Simulation summary

compound & space group & system & method & remark & result \\
\hline
clean Ru(0001) & - & band of the antisymmetric Ru-B stretch of B bonded to three Ru (mixed with the antisymmetric stretch of H bonded to B and Ru; the higher in wavenumber of 2 such; one mode per cell) at the reacting site after the step BH3 → BH2* + H*, 1.0 nm² per periodic cell & rev-vdW-DF2 & such values missed their lab check in r2SCAN+rVV10; the product may have lower forms & harmonic wavenumber 426 1/cm \\
bare Mo(110) & - & band of the C-H stretch of CH bonded to two C and two Mo (mixed with the antisymmetric C-H stretch of CH3 bonded to C; one mode per cell) at the reacting site after the step Pt(MeCp)Me3 → Pt(MeCp)Me2* + Me*, 1.1 nm² cell & rev-vdW-DF2 & such values missed their lab check in r2SCAN+rVV10; other bonds also changed, which the equation doesn't show; the product may have lower forms & harmonic wavenumber 2996 1/cm \\
zinc blende AlAs & - & Be(Al)–O(As) pair, charge 0, C3v symmetry, local vibrational mode: the highest of 7, 2-fold degenerate & RPBE at r2SCAN's lattice & - & harmonic vibrational frequency (64-site supercell, single k-point) 578 1/cm \\
clean (-111) surface of HfO2 in the monoclinic phase & - & band of the skeletal bend at N bonded to two C, Hf and Si (mixed with the skeletal bend at Si bonded to two C, N and O; one mode per cell) at the reacting site after the step SiMe2(NMe2)2 → SiMe2(NMe2)* + NMe2*, 1.3 nm² per periodic cell & GGA-PBEsol & such values missed their lab check in r2SCAN+rVV10; the product may have lower forms & harmonic wavenumber 396 1/cm \\
SiO2(101) (α-cristobalite, 4.9 single silanols/nm²) & - & band of the Si-O stretch of O bonded to Ga and Si (one mode per cell) at the reacting site after the step O-SiMe3* + GaMe3 → O-GaMe2* + SiMe4 (earlier: SiMe3(NMe2) binds at O-H and loses NMe2 as HNMe2), 1.6 nm² per periodic cell & GGA-PBEsol & such values missed their lab check in r2SCAN+rVV10; the product may have lower forms & harmonic wavenumber 986 1/cm \\
hexagonal La2O3 & P-3m1 & Al on La's site next to Si on La's site, charge -1, C1 symmetry, local vibrational mode: the highest of 7, mainly a stretch of O-Al & RPBE at r2SCAN's lattice & its lab check passed, but had no case like this; the structure may be metastable in r2SCAN & harmonic wavenumber 694 1/cm \\
hydroxylated α-Al2O3(1-102), with 4.1 terminal OH and 4.1 bridging OH per nm² & - & band of the bend of OH bonded to Al (the lower in wavenumber of 2 such; one mode per cell) at the reacting site after the step O-H* + HfCl4 → O-HfCl3* + HCl, 1.2 nm² cell & r2SCAN+rVV10 & such values missed their lab check in r2SCAN+rVV10; the product may have lower forms & harmonic wavenumber 745 1/cm; harmonic vibrational frequency upon H-to-D isotopic substitution 573 1/cm \\
clean Rh(111) & - & band of the Mo-F stretch of F bonded to Mo and Rh (mixed with the skeletal bend at Rh bonded to F and 9 Rh; the lower in wavenumber of 2 such; one mode per cell) at the reacting site after the step MoF6 → MoF5* + F*, 1.0 nm² per periodic cell & GGA-PBEsol & such values missed their lab check in r2SCAN+rVV10; the product may have lower forms & harmonic wavenumber 385 1/cm \\
β-Si3N4(0001) with 6.0 NH2 and 6.0 NH per nm² & - & band of the N-H stretch of hydrogen-bonded NH2 bonded to Si (the lower in wavenumber of 2 such; one mode per cell) at the reacting site after the step N-Hf(NH2)(NMe2)2* + NH3 → N-Hf(NH2)2(NMe2)* + HNMe2 (earlier: Hf(NMe2)4 binds at N-H and loses NMe2 as HNMe2, then NH3 replaces the grafted group's NMe2 with NH2, releasing HNMe2), 1.5 nm² cell & GGA-PBEsol & such values missed their lab check in r2SCAN+rVV10; another conformer than in r2SCAN+rVV10; the product may have lower forms & harmonic wavenumber 3117 1/cm \\
wurtzite AlN & P63mc & N(i)–N(i) pair, charge +1, C1 symmetry, local vibrational mode: the 2nd highest of 3, shared by the defect's N and N & PBEsol at r2SCAN's lattice & - & harmonic wavenumber 1226 1/cm \\
amorphous InGaZnO4 surface model (OH coverage = 6.9 nm⁻²) & - & band of the twist of CH2 bonded to C and N (mixed with the wag of CH2 bonded to C and N; the higher in wavenumber of 2 such; one mode per cell) at the reacting site before the step O-H* + O-SiH2(NEt2)* → (O)2SiH2* + HNEt2 (earlier: SiH2(NEt2)2 binds at O-H and loses NEt2 as HNEt2), 1.2 nm² per periodic cell & r2SCAN+rVV10 & such values missed their lab check in r2SCAN+rVV10; one small patch, and a learned potential made the glass & harmonic wavenumber 1359 1/cm \\
Si0.5Ge0.5(100) dimer row with OH on Si and H on Ge in every dimer, alternating side to side & - & band of the skeletal bend at Hf bonded to three N and O (mixed with the torsion of CH3 bonded to N; skeletal bend at N bonded to two C and Hf; one mode per cell) at the reacting site after the step O-H* + Hf(NMe2)4 → O-Hf(NMe2)3* + HNMe2, 1.2 nm² per periodic cell & rev-vdW-DF2 & one random arrangement of the alloy; the product may have lower forms & harmonic wavenumber 301 1/cm \\
baddeleyite (ZrO2) & - & Ge(Zr)–Si(Zr) pair, charge +1, C1 symmetry, local vibrational mode: the 3rd highest of 3 & r²SCAN & its lab check passed, but had no case like this; may lie within the host's longitudinal optical band & harmonic wavenumber 825 1/cm; harmonic frequency with the defect's ²⁸Si replaced by ³⁰Si 815 1/cm \\
cubic Y2O3 & Ia-3 & Hf(Y)–Si(Y) pair, charge -2, C1 symmetry, local vibrational mode: the only one found about its light atoms, mainly a stretch of O-Si & r²SCAN & its lab check passed, but had no case like this & harmonic wavenumber 676 1/cm; harmonic frequency with the defect's ²⁸Si replaced by ³⁰Si 672 1/cm; harmonic wavenumber after ¹⁶O → ¹⁸O isotopic substitution of one oxygen atom 1.76 Å from the defect's silicon 656 1/cm \\
wurtzite GaN & P63mc & Ge(Ga)–F(i) pair, charge 0, Cs symmetry, local vibrational mode: the 3rd highest of 8 found about its light atoms, mostly of atoms other than the defect's F & r²SCAN & further local modes may be missing & harmonic wavenumber 791 1/cm \\
H/Si(110) (H-capped everywhere but the reacting site) & - & band of the Si-N stretch of NH2 bonded to Si (one mode per cell) at the reacting site after the step NH3(g) → NH2* + H* (at two bonded surface atoms (bare Si and bare Si)), 1.3 nm² per periodic cell & r2SCAN+rVV10 & the product may have lower forms & harmonic wavenumber 823 1/cm; harmonic vibrational frequency upon H-to-D isotopic substitution 781 1/cm \\
clean Ir(111) & - & band of the symmetric Mo-F stretch of F bonded to Ir and Mo (mixed with the Ir-Mo stretch of Mo bonded to five F and Ir; skeletal bend at Mo bonded to five F and Ir; the lower in wavenumber of 2 such; one mode per cell) at the reacting site after the step MoF6 → MoF5* + F*, 1.0 nm² per periodic cell & rev-vdW-DF2 & such values missed their lab check in r2SCAN+rVV10; the product may have lower forms & harmonic wavenumber 297 1/cm \\
zinc-blende InP & F-43m & O on P's site next to interstitial H, charge +2, Cs symmetry, local vibrational mode: the 2nd highest of 5, a bend or wag of H across its bond to O & PBEsol at r2SCAN's lattice & the structure may be metastable in r2SCAN & harmonic vibrational frequency (64-site supercell, single k-point) 908 1/cm \\
BN & F-43m & interstitial H next to interstitial H, charge 0, C3v symmetry, local vibrational mode: the 2nd highest of 3, mainly a stretch of B-H & HSE06 at r2SCAN's lattice & - & harmonic wavenumber 3303 1/cm \\